Computed values

Q: What does r2SCAN meta-GGA give for Ca2Au2Ga3Al in Cm (+1.2% uniaxial strain along [100])?
A: The density of electronic states g(E) within roughly 0.2 eV on either side of the Fermi level is 0.279 states/eV per atom, the strain energy is 0.883 meV atom⁻¹ and the uniaxial tensile stress (negative in compression) is 1.415 GPa.

Task: estimate the r2SCAN meta-GGA result for Ga5Al3Sb8 in Amm2.
Answer: unit cell dimension a 4.353 Å, cell parameter along the b axis 17.41 Å, unit-cell parameter c 12.31 Å, ρ_calc 5.000 g/cm3 and mean nearest-neighbour distance 2.661 Å

Q: What does PET-OMAD-S (machine-learned potential) give for calcium orthovanadate (Ca3V2O8) in C2 (remark: doubtful; without LO-TO splitting)?
A: The ω_max(Γ) is 912 1/cm.

Task: estimate the MACE-MPA-0 (machine-learned potential) result for Mg3MoN4 (magnesium molybdenum nitride) in C2/m.
Answer: formation energy per atom -0.81 eV/atom

Task: estimate the r2SCAN meta-GGA result for CaPd3Ge in Imma (on the lattice of BaPd3Ge).
Answer: bulk modulus K 43 GPa

Task: estimate the WC result for Heusler FeCo2In in Fm-3m.
Answer: density of electronic states g(E) within roughly 0.2 eV on either side of the Fermi level 0.388 states/eV per atom, average v_F 5.115 10⁵ m/s, spin polarization near E_F 9.84 % and max. atomic spin moment m_s 2.877 μ_B

Q: What does r2SCAN meta-GGA give for Ba1 Cd1 La1 Sr1 Te4 in P2/m?
A: The V/N is 36.4 Å^3/atom.

Q: What does SevenNet-0 (machine-learned potential) give for intermetallic ZrPdCuTl in F-43m?
A: The lowest zone-center optical phonon frequency (negative if imaginary) is 80.31 1/cm.

Task: estimate the PET-MAD-S 1.6+D3(BJ) (machine-learned potential) result for Cd5 Hg2 S1 Te6 in Cm (+1.2% biaxial strain in the (001) plane).
Answer: V/N 33.4 Å^3/atom

Q: What does r2SCAN meta-GGA give for intermetallic PuMg2 in Fd-3m (remark: doubtful)?
A: The lowest zone-center optical phonon frequency (negative if imaginary) is 41.18 1/cm.

Q: What does HSE06 hybrid DFT give for Nb1 Se1 Te3 W1 in P3m1 (+2.25% shear strain between [1-100] and [11-20])?
A: The calculated bandgap energy is 0.00 eV.

Task: estimate the GGA-PBEsol result for intermetallic Fe2PtAl3 in P4/mmm (-2% uniaxial strain along [100]).
Answer: magnetic moment 0.08 μ_B/atom

Q: What does GAM give for Ag2 Cr1 F1 S2 in P-3m1 (spins parallel)?
A: The V/N is 18.0 Å^3/atom.

Task: estimate the DFT-LDA result for Mg1 S3 Te3 Zn5 in P3m1 (+1.5% uniaxial strain along [11-20], other dimensions held) (remark: doubtful: the gap is so narrow that the bands may be inverted).
Answer: conduction-band effective mass 0.11 mₑ

Task: estimate the r2SCAN meta-GGA result for ordered In0.2Al0.8N in Imm2.
Answer: Voigt–Reuss–Hill shear modulus 112.6 GPa, VRH-averaged elastic modulus E 283.3 GPa, Poisson's ratio (Voigt–Reuss–Hill average) 0.258, empirically estimated Vickers hardness 17.01 GPa and longitudinal wave velocity of the polycrystalline aggregate 8.952 km s⁻¹

Task: estimate the r2SCAN meta-GGA result for intermetallic FeIr6Cu in P4/mmm (-1.2% uniaxial strain along [110]).
Answer: calculated bandgap energy 0.00 eV

Task: estimate the r2SCAN meta-GGA result for ordered Mg0.8Zn0.2Te in R3m.
Answer: m_h* (harmonic average over directions) 0.421 mₑ

Task: estimate the HISS result for Mg4Sc6HfZr in I4/mmm (+2% biaxial strain in the (001) plane, other dimensions held).
Answer: density of electronic states g(E) within roughly 0.4 eV on either side of the Fermi level 0.698 states/eV per atom, strain energy 7.542 meV atom⁻¹ and half-trace of the in-plane stress tensor (compression negative) 2.402 GPa

Q: What does r2SCAN+SOC give for Ge1 Si1 Y1 in P-6m2 (P-6m2 order with 33% unlike pairs)?
A: The formation energy per atom is -0.51 eV/atom.

Q: What does GGA-PBEsol give for SrAg2Te2 in I4/mmm (remark: doubtful)?
A: The average high-frequency dielectric constant is 11.93 and the directionally averaged long-wavelength refractive index is 3.454.

Q: What does TM give for intermetallic Nb2Co8NiAl in P3m1?
A: The density of electronic states g(E) within roughly 0.4 eV on either side of the Fermi level is 1.236 states/eV per atom, the spin polarization near E_F is -26.92 % and the max. atomic spin moment m_s is 1.472 μ_B.

Task: estimate the WC result for Mg3YTe4 (magnesium yttrium telluride) in Cmmm (+3% biaxial strain in the (001) plane).
Answer: density of electronic states g(E) within roughly 0.2 eV on either side of the Fermi level 0.374 states/eV per atom

Task: estimate the GGA-PBEsol result for intermetallic Fe2Ni5Pd5 in Pmm2 (Pmm2 order with 67% unlike pairs).
Answer: density of electronic states g(E) within roughly 0.4 eV on either side of the Fermi level 0.985 states/eV per atom, spin polarization near E_F -56.58 %, max. atomic spin moment m_s 3.087 μ_B and relative energy taking the Pmmm atomic ordering with 67% unlike-species pairs as zero 2.363 meV atom⁻¹

Task: estimate the vdW-DF2 result for Sn2TiTe6 (tin titanium telluride) in C2/m (remark: doubtful: it includes the strain energy of another functional's geometry).
Answer: formation energy per atom -0.13 eV/atom

Q: What does DFT-LDA give for gallium dibromide (GaBr2) in C2/m (at 1.5 GPa)?
A: The m_h* (harmonic average over directions) is 0.592 mₑ.

Task: estimate the r2SCAN+rVV10 result for Mo2NbPtSe8 (molybdenum niobium platinum selenide) in P2/m (at 2 GPa).
Answer: calculated bandgap energy 0.00 eV

Task: estimate the r2SCAN+D3(BJ) result for carbon diselenide (CSe2) in Pbcn.
Answer: V/N 29.7 Å^3/atom

Q: What does HSE06 hybrid DFT give for Ge2 Sb1 Sc1 Te5 in P3m1 (+2% biaxial strain in the (0001) plane, other dimensions held)?
A: The calculated bandgap energy is 0.69 eV.

Q: What does BEEF-vdW give for RuPt4NiSi4 (ruthenium platinum nickel silicide) in Amm2 (on the lattice of RuPt4NiGe4)?
A: The density of electronic states g(E) within roughly 0.2 eV on either side of the Fermi level is 0.534 states/eV per atom.

Q: What does BEEF-vdW give for TaRhCoHg in I-4m2?
A: The density of electronic states g(E) within roughly 0.2 eV on either side of the Fermi level is 0.474 states/eV per atom and the average v_F is 4.473 10⁵ m/s.

Task: estimate the GGA-PBEsol result for BaAgF6 (barium silver fluoride) in C2/m (remark: doubtful).
Answer: unit cell dimension a 6.580 Å

Q: What does r2SCAN+SOC give for ordered Zr0.75Ti0.25Sb in P-6m2 (P-6m2 order with 50% unlike pairs) (remark: doubtful: it includes the strain energy of another functional's geometry)?
A: The formation energy per atom is -0.72 eV/atom.